Simulation summary

InGaAsSb [P2221], (110) surface, 17.3 Å film by PBEsol+D3(BJ) → electron affinity (EA) 4.13 eV
Fr2NaAlCl6 [Fm-3m], (110) surface, 14.6 Å film by HSE06 → electron affinity (EA) 2.39 eV
TiVO4, film with its surfaces parallel to the (010) planes, thickness ≈ 8 Å, indexed as {100} in the underlying tetragonal cell by HSE06 (remark: doubtful) → electron affinity (EA) 4.34 eV
Mg2HgZnSe4 [I-42m, #121], (100) slab, 5.9-Å-thick slab by HSE06 → electron affinity (EA) 4.81 eV